Calculated properties

At the PBEsol level, lithium silver aluminum sulfide (LiAgAl2S4) (I-4) shows a volume of 20.1 Å³/atom.
At the HSE06 level, Sc2Pd2Pb intermetallic (P4/mbm) shows a theoretical band gap of 0.00 eV.
According to r2SCAN, SrZn3 intermetallic (R-3m) has a lattice constant a of 4.333 Å, a lattice constant c of 16.62 Å, a density of 5.230 g/cm³, a mean distance to the nearest neighbour of 2.718 Å and a shortest distance between two atoms of 2.545 Å.
At the HSE03 level, barium tin chloride (Ba3SnCl2) (Immm) shows a theoretical band gap of 0.00 eV.
According to PET-OMat-S (machine-learned potential), HfPtPd2 intermetallic (I4/mmm) has a formation energy of -0.90 eV/atom.
According to Stillinger-Weber (force field), ordered HgSe0.2Te0.8 (Cm) has a lowest optical phonon at the zone centre (negative if imaginary) of 21.89 cm⁻¹.
According to r2SCAN, the (001) surface of WPt2Ni2 (C2/m) (8.6 Å film) has a density of states within about 0.2 eV of the Fermi level of 1.081 states/eV per atom.
According to SOGGA, a (11-20)-oriented surface of strontium indium phosphide (SrIn2P2) (R-3m) (8.2 Å thick film) has an electron affinity of 3.05 eV.
According to r2SCAN+SOC, the (11-20) surface of V3Mo2 (R-3m) (6.3 Å film) has a work function of 4.76 eV.
According to r2SCAN, Cr4Rh4Ni5 intermetallic (I4/m) has a density of states within about 0.4 eV of the Fermi level of 1.196 states/eV per atom.
According to MACE-MPA-0 (machine-learned potential), a (100)-oriented surface of hafnium ruthenium silicide (Hf2RuSi2) (P4/mbm) (9.4 Å thick film) has a surface energy of 2.20 J/m2.
At the PBEsol level, Pt2NiAl4 intermetallic (R-3m) shows a bulk modulus of 164 GPa.
At the PBEsol level, a (001)-oriented surface of Ba2Sr6Ca intermetallic (C2/m) (11.9 Å thick film) shows a density of states within about 0.2 eV of the Fermi level of 1.554 states/eV per atom.
According to LDA, a two-dimensional (2D) nanosheet of AsP5 (Cm) (layer number N = 1) has a theoretical smallest direct gap of 0.759 eV.
At the PBEsol level, a (110)-oriented surface of Zr5In3 intermetallic (Fmmm) (7.6 Å thick film) shows a density of states within about 0.2 eV of the Fermi level of 1.276 states/eV per atom.
At the rVV10 level, a sheet of HfS2 (R-3m) (1 layer) shows a cleavage energy of 0.34 J/m2.
According to optPBE-vdW, the (10-10) surface of ZrAgAl (P-62m) (17.6 Å film) has a work function of 3.91 eV.
At the PBEsol level, Pt2Sn3 intermetallic (P63/mmc) shows a lattice constant a of 4.354 Å and a lattice constant c of 13.01 Å. In the lab, Pt2Sn3 (P63/mmc) shows a = 4.33, c = 12.96 Å (D5b).
At the r2SCAN level, Zn substituting for Al (12-fold site) in ZrCu4Al8 (C2/m) (1 in 16) shows a density of states within about 0.4 eV of the Fermi level of 0.286 states/eV per atom.
According to PBEsol, EuCoGe3 (I4mm) has a density of states within about 0.2 eV of the Fermi level of 0.924 states/eV per atom, a spin polarisation near the Fermi level of 63.24 % and a largest spin moment on one atom of 6.649 μB.
According to r2SCAN+rVV10, the Au_W defect in ReO3-type tungsten trioxide (substitution level 1/8) has a substitution energy of 12.36 eV.
According to r2SCAN, Au4Cu intermetallic (I4/mmm) has a formation energy of -0.03 eV/atom.
According to r2SCAN, a (001)-oriented surface of Ca2Pd6Ga intermetallic (C2/m) (5.9 Å thick film) (remark: doubtful) has a work function of 4.78 eV.
At the PBEsol level, the Mn_Cu defect in Cu3Sn intermetallic (P63/mmc) (substitution level 1/18) shows a density of states within about 0.4 eV of the Fermi level of 0.320 states/eV per atom, a spin polarisation near the Fermi level of -9.95 %, a net spin moment of the cell of 3.411 μB and a largest spin moment on one atom of 3.272 μB.